First-principles data

We ran rev-vdW-DF2 on a sheet of Sn2S3Se in Cm (2 layers) (remark: doubtful) and found that its EA is 5.70 eV.